Calculated properties

| crystal | space group | system | theory | average nearest-neighbor distance [Å] | distance between the top and bottom atomic planes of the slab [Å] | minimum atomic pair distance r_min [Å] |
|---|---|---|---|---|---|---|
| NiFe₄(100) slab | #12 | 11.5 Å thick film | DFT-PBEsol | 2.380 | 10.22 | 2.338 |